Calculated properties

Formula	Space group	System	Functional	Remark	Result
ZrNiCuAl	F-43m	+1.5% biaxial strain parallel to (001), zero out-of-plane strain	TPSS	-	DOS within ~0.2 eV of E<sub>F</sub> 0.456 states/eV per atom; ⟨v<sub>F</sub>⟩ 3.670 10⁵ m/s; energy difference ΔE with respect to the unstrained lattice 5.263 meV/atom; mean biaxial stress (tension positive) 4.561 GPa
B2 PdAl	Pm-3m	+1.12% shear, axes [110] and [001]	LDA	-	DOS within ~0.2 eV of E<sub>F</sub> 0.316 states/eV per atom; ⟨v<sub>F</sub>⟩ 10.47 10⁵ m/s
Co<sub>4</sub>Rh	I4/m	+1% equibiaxial strain in (001)	HSE06	-	DOS within ~0.2 eV of E<sub>F</sub> 0.470 states/eV per atom; spin polarization ratio near the Fermi energy -51.15 %; max. atomic spin moment m<sub>s</sub> 2.109 μB; energy difference ΔE with respect to the unstrained lattice 0.958 meV/atom; mean biaxial stress (tension positive) 1.101 GPa
Eu<sub>4</sub>Pt	P2/m	-	PBEsol	-	DOS within ~0.2 eV of E<sub>F</sub> 2.106 states/eV per atom; spin polarization ratio near the Fermi energy 75.74 %; G<sub>Hill</sub> 9.87 GPa; E<sub>Hill</sub> 25.44 GPa; max. atomic spin moment m<sub>s</sub> 6.863 μB; Poisson's ratio from the Hill-averaged bulk and shear moduli 0.289
Ti3Te	Pm-3n	-	r2SCAN+rVV10	-	DOS within ~0.2 eV of E<sub>F</sub> 1.437 states/eV per atom
ScMo<sub>2</sub>B<sub>6</sub>	P6/mmm	-	LAK	-	DOS within ~0.2 eV of E<sub>F</sub> 0.451 states/eV per atom
FeIr<sub>7</sub>	Fm-3m	at a pressure of 10 GPa	AM05	not the ground state; doubtful	DOS within ~0.2 eV of E<sub>F</sub> 1.114 states/eV per atom
SrZn<sub>2</sub>GeP	I4mm	-	PBEsol	-	DOS within ~0.2 eV of E<sub>F</sub> 0.214 states/eV per atom; G<sub>Hill</sub> 23.13 GPa; E<sub>Hill</sub> 61.20 GPa; stiffness matrix element C11 111.9 GPa; stiffness matrix element C12 30.95 GPa; stiffness matrix element C13 44.43 GPa
YIrCoSi<sub>2</sub>	I-4m2	-	r2SCAN	-	DOS within ~0.2 eV of E<sub>F</sub> 0.360 states/eV per atom; intraband plasma frequency ω<sub>p</sub> (isotropic average) 4.203 eV; basal-plane Drude plasma energy ħω_p 3.587 eV; c-axis unscreened plasma energy 5.223 eV; direction-averaged resistivity scaling figure of merit (ρ<sub>0λ</sub>) 16.54 10⁻¹⁶ Ω m²; resistivity–mean free path product in the basal plane 20.43 10⁻¹⁶ Ω m²
ZnSb<sub>2</sub>	Immm	-	LDA	-	DOS within ~0.2 eV of E<sub>F</sub> 0.534 states/eV per atom
NbAuAl	I4mm	-	HSE06	-	DOS within ~0.2 eV of E<sub>F</sub> 0.436 states/eV per atom; ⟨v<sub>F</sub>⟩ 4.736 10⁵ m/s
IrPdGe4	P4/mmm	-	SCAN	-	DOS within ~0.2 eV of E<sub>F</sub> 0.279 states/eV per atom
TaMo6	R-3m	-	optB88-vdW	-	DOS within ~0.2 eV of E<sub>F</sub> 0.530 states/eV per atom
CaRh<sub>2</sub>TlSi	I4mm	at a pressure of 5 GPa	rMS-RPBEl	-	DOS within ~0.2 eV of E<sub>F</sub> 0.391 states/eV per atom
Nb<sub>3</sub>Ru	Immm	-	HISS	-	DOS within ~0.2 eV of E<sub>F</sub> 0.448 states/eV per atom; ⟨v<sub>F</sub>⟩ 6.278 10⁵ m/s
Sr2SnPbSi	Pm	-1.2% biaxial strain in the (010) plane	SCAN+rVV10	-	DOS within ~0.2 eV of E<sub>F</sub> 0.344 states/eV per atom
SiGe<sub>4</sub>C	P3m1	[1-100] axis strained uniaxially by +2.25%	LDA+SOC	-	DOS within ~0.2 eV of E<sub>F</sub> 0.085 states/eV per atom
Zn<sub>2</sub>SnPbSb<sub>4</sub>	I-4	at a pressure of 3 GPa	PBEsol	-	DOS within ~0.2 eV of E<sub>F</sub> 0.082 states/eV per atom
CuAg	Pmmn	-	r2SCAN+SOC	-	DOS within ~0.2 eV of E<sub>F</sub> 0.283 states/eV per atom; ⟨v<sub>F</sub>⟩ 10.33 10⁵ m/s; G<sub>Hill</sub> 29.61 GPa; E<sub>Hill</sub> 82.26 GPa; Poisson's ratio from the Hill-averaged bulk and shear moduli 0.389; speed of sound (longitudinal, polycrystalline) 4.087 km s⁻¹
CoNi<sub>3</sub>Fe<sub>2</sub>	P2/m	-	PBEsol	-	DOS within ~0.2 eV of E<sub>F</sub> 0.751 states/eV per atom; spin polarization ratio near the Fermi energy -53.48 %; G<sub>Hill</sub> 108.2 GPa; E<sub>Hill</sub> 279.1 GPa; max. atomic spin moment m<sub>s</sub> 2.610 μB; Poisson's ratio from the Hill-averaged bulk and shear moduli 0.290
Mg<sub>2</sub>ZnNi	P4/mmm	-	r2SCAN	-	DOS within ~0.2 eV of E<sub>F</sub> 0.380 states/eV per atom; intraband plasma frequency ω<sub>p</sub> (isotropic average) 6.781 eV; basal-plane Drude plasma energy ħω_p 6.895 eV; c-axis unscreened plasma energy 6.546 eV; direction-averaged resistivity scaling figure of merit (ρ<sub>0λ</sub>) 9.284 10⁻¹⁶ Ω m²; resistivity–mean free path product in the basal plane 9.326 10⁻¹⁶ Ω m²
D022-MgAl<sub>3</sub>	-	-	HISS	-	DOS within ~0.2 eV of E<sub>F</sub> 0.308 states/eV per atom; ⟨v<sub>F</sub>⟩ 14.27 10⁵ m/s
NbTe<sub>2</sub>	R3m	-	HSE06	-	DOS within ~0.2 eV of E<sub>F</sub> 0.766 states/eV per atom; ⟨v<sub>F</sub>⟩ 3.213 10⁵ m/s
FePdAl<sub>2</sub>	P4/mmm	-	r2SCAN	-	DOS within ~0.2 eV of E<sub>F</sub> 0.223 states/eV per atom; ⟨v<sub>F</sub>⟩ 5.994 10⁵ m/s